DFT results

r2SCAN predicts that YSc2In2N5 in C2/m has a formation energy of -1.2 eV/atom.

MACE-MPA-0 (machine-learned potential) gives LaLuAsBi in R3m a formation energy of -1.2 eV/atom.

PBEsol gives Hf$_{3}$GeN$_{2}$ in P6$_{3}$/mmc a formation energy of -1.5 eV/atom.

PBEsol gives PtSc$_{2}$SnO$_{6}$ (platinum scandium tin oxide) in R3 a formation energy of -2.1 eV/atom.

PBEsol gives Sc8Ge4TeSe3 in R-3m a formation energy of -1.2 eV/atom.

LDA gives WCoSi (tungsten cobalt silicide) in F$\bar{4}$3m a formation energy of -0.2 eV/atom.

r2SCAN predicts that Sr$_{4}$In$_{2}$Hg$_{6}$Sn$_{3}$Ge$_{5}$ in Fmm2 has a formation energy of -0.3 eV/atom.

BEEF-vdW predicts that Ba$_{3}$BiAs$_{4}$ (barium bismuth arsenide) in Immm (remark: doubtful: it includes the strain energy of another functional's geometry) has a formation energy of -0.9 eV/atom.

SCAN predicts that intermetallic WPt$_{4}$ in I4/m (remark: doubtful: it includes the strain energy of another functional's geometry) has a formation energy of -0.3 eV/atom.

MACE-MPA-0 (machine-learned potential) predicts that CoNiCl$_{6}$ (cobalt nickel chloride) in R$\bar{3}$m (remark: doubtful: it includes the strain energy of another functional's geometry) has a formation energy of -0.6 eV/atom.

LDA gives HfZr$_{2}$SSe$_{5}$ in P3m1 (remark: doubtful: it includes the strain energy of another functional's geometry) a formation energy of -1.4 eV/atom.

optB88-vdW gives 2H-WSSe in P63mc (remark: doubtful: it includes the strain energy of another functional's geometry) a formation energy of -0.8 eV/atom.